rev-vdW-DF2 predicts that SnWMoS6 (space group P3m1) has a ΔHf of -0.56 eV/atom.